DFT results

When the gas-phase ligand-exchange reaction SnH₃Cl + AlH₃ → SnH₄ + AlH₂Cl is calculated with r2SCAN-D4//ωB97X-D3(BJ) (remark: not checked against measurements), the activation enthalpy at 298 K (from separated reactants, singlet path) is -53.7 kJ/mol.

When the protonolysis reaction SiHClF₂(g) + HF(g) → SiHF₃(g) + HCl(g) is calculated with r2SCAN-D4//ωB97X-D3(BJ) (remark: the same calculation in ωB97M-V missed its lab check on activation energies), the activation enthalpy at 298 K (from separated reactants, singlet path) is 81.9 kJ/mol.

We ran r2SCAN-D4//ωB97X-D3(BJ) on the protonolysis reaction TiI₄(g) + PH₃(g) → Ti(PH₂)I₃(g) + HI(g) (remark: the same calculation in ωB97M-V missed its lab check on activation energies) and found that its activation enthalpy at 298 K (from separated reactants, singlet path) is 137.0 kJ/mol.

We ran PW6B95-D3(BJ)//ωB97X-D3(BJ) on the gas-phase abstraction Ir(Me-amd)(CO)2 + NH2 → Ir(CH3NC(CH3)NCH2)(CO)2 + NH3 (Me-amd: N,N'-dimethylacetamidinate) (remark: the same calculation in ωB97M-V missed its lab check on activation energies) and found that its activation enthalpy at 298 K (from separated reactants, doublet path) is -23.4 kJ/mol.